tantalum niobium carbide (TaNb2C3) (P4/nmm)
functional: PET-OMAD-S (machine-learned potential)
formation energy: -0.65 eV/atom